a-HfO2 (6.7 OH/nm²), reaction Hf(NMe2)4 → HfC8H24N4(H)* (in which the surface's O-H bond parts, with what it took from the surface in brackets; Hf(NMe2)4 = tetrakis(dimethylamido)hafnium) at a full inhibitor layer of 1,3-dimethylimidazol-2-ylidene (bound by IMe + H* → C5H9N2*; 0.8 per nm²), supercell area of 1.19 nm² by optB88-vdW//r²SCAN+rVV10 (remark: not checked against measurements; one patch of a glass that a learned potential made) -> ETS relative to the separated reactants -1.42 eV, ΔETS = ETS(with inhibitor) − ETS(without inhibitor), best site on each surface 0.86 eV
a-TiO2 (4.1 OH/nm²), reaction MoCl5 → MoCl4* + Cl* at a full inhibitor layer of bis(dimethylamino)dimethylsilane (bound by SiMe2(NMe2)2 + H* → SiC4H12N* + C2H7N; 2.0 per nm²), supercell area of 1.46 nm² by rev-vdW-DF2//r²SCAN+rVV10 (remark: not checked against measurements; one patch of a glass that a learned potential made) -> ETS relative to the separated reactants -0.42 eV, ΔETS = ETS(with inhibitor) − ETS(without inhibitor), best site on each surface 0.68 eV
a-Si3N4 slab terminated by NH2 (4.3 nm⁻²) and NH (4.3 nm⁻²), reaction Mo(CO)6 → MoC6O6(NH2)* (in which the surface's Si-N bond parts, with what it took from the surface in brackets) at a full inhibitor layer of acetic acid (bound by AcOH + NH2* → C2H3O2* + NH3; 4.3 per nm²), less one molecule per cell,, supercell area of 1.16 nm² by HSE06-D3(BJ)//r²SCAN+rVV10 (remark: not checked against measurements; its edge-sharing tetrahedra may be unusually reactive; one patch of a glass that a learned potential made; the slab has a lower form) -> ETS relative to the separated reactants 0.90 eV, barrier height measured from the adsorbed state 1.55 eV, ΔETS = ETS(with inhibitor) − ETS(without inhibitor), best site on each surface 0.02 eV, ΔE_rxn (separated reactants → adsorbed products) -0.72 eV
bare W(110), reaction ZrCl4 → ZrCl3* + Cl* at a full inhibitor layer of aniline (bound by aniline → C6H6N* + ½ H2; 2.0 per nm²), less one molecule per cell,, 1.48 nm² cell by rev-vdW-DF2//r²SCAN+rVV10 (remark: not checked against measurements) -> ETS relative to the separated reactants -3.20 eV, barrier height measured from the adsorbed state 0.24 eV, ΔE_rxn (separated reactants → adsorbed products) -3.20 eV